Zr8CN2 (C2/m) was studied in r2SCAN, where its mean Bader charge (Zr) equals 0.78 e, its mean Bader charge (C) equals -2.31 e and its mean Bader charge (N) equals -1.97 e.

Within r2SCAN+rVV10, WS2 (P-6m2) is found to have a mean Bader charge (W) of 1.46 e and a mean Bader charge (S) of -0.73 e.

In1 Mg1 Pd4 Sc2 (P4/mmm) was studied in r2SCAN, where its mean Bader charge (Sc) equals 1.64 e, its mean Bader charge (Mg) equals 1.57 e, its mean Bader charge (Pd) equals -1.29 e and its mean Bader charge (In) equals 0.32 e.

B6 Cr1 Mn2 (Immm) was studied in r2SCAN, where its mean Bader charge (Cr) equals 0.94 e, its mean Bader charge (Mn) equals 0.52 e and its mean Bader charge (B) equals -0.33 e.

Ge1 Te3 Ti1 (Pnma) was studied in r2SCAN+rVV10, where its mean Bader charge (Ti) equals 1.50 e, its mean Bader charge (Ge) equals 0.42 e and its mean Bader charge (Te) equals -0.64 e.

Within r2SCAN, Pd1 Pt9 Zn2 (P4/mmm) is found to have a mean Bader charge (Pd) of 0.19 e, a mean Bader charge (Pt) of -0.20 e and a mean Bader charge (Zn) of 0.82 e.

Cu1 Ni4 S8 (F-43m) was studied in r2SCAN, where its mean Bader charge (Cu) equals 0.60 e, its mean Bader charge (Ni) equals 0.75 e and its mean Bader charge (S) equals -0.45 e.

Within r2SCAN, Ag3 Ga3 Zn1 (P63/m) is found to have a mean Bader charge (Ag) of -0.16 e, a mean Bader charge (Zn) of 0.25 e and a mean Bader charge (Ga) of 0.08 e.

C2 Fe2 La1 (Fddd) was studied in r2SCAN, where its mean Bader charge (La) equals 1.48 e, its mean Bader charge (Fe) equals 0.56 e and its mean Bader charge (C) equals -1.30 e.

C15H17BrO3S (P-1) was studied in r2SCAN+rVV10, where its mean Bader charge (C) equals 0.05 e, its mean Bader charge (H) equals 0.04 e, its mean Bader charge (O) equals -1.30 e, its mean Bader charge (S) equals 2.64 e and its mean Bader charge (Br) equals -0.09 e.

Within r2SCAN+rVV10, Br6 Cs1 Pb1 Tm1 (P312) is found to have a mean Bader charge (Cs) of 0.87 e, a mean Bader charge (Pb) of 1.22 e, a mean Bader charge (Tm) of 2.04 e and a mean Bader charge (Br) of -0.69 e.

Cs2 K1 Np2 O7 (P-1) was studied in r2SCAN+U, where its mean Bader charge (Cs) equals 0.85 e, its mean Bader charge (K) equals 0.86 e, its mean Bader charge (Np) equals 2.75 e and its mean Bader charge (O) equals -1.15 e.

Within r2SCAN+rVV10, Br3 F1 Pd1 Rb2 (Amm2) is found to have a mean Bader charge (Rb) of 0.86 e, a mean Bader charge (Pd) of 0.55 e, a mean Bader charge (Br) of -0.51 e and a mean Bader charge (F) of -0.75 e.

SrCuAs2 (I4/mmm) was studied in r2SCAN, where its mean Bader charge (Sr) equals 1.41 e, its mean Bader charge (Cu) equals 0.19 e and its mean Bader charge (As) equals -0.80 e.

Within r2SCAN, Ag1 Al3 Sc6 (P21/m) is found to have a mean Bader charge (Sc) of 1.23 e, a mean Bader charge (Ag) of -2.01 e and a mean Bader charge (Al) of -1.78 e.

Na2CuZnF6 (P21/c) was studied in r2SCAN+U, where its mean Bader charge (Na) equals 0.91 e, its mean Bader charge (Cu) equals 1.45 e, its mean Bader charge (Zn) equals 1.51 e and its mean Bader charge (F) equals -0.80 e.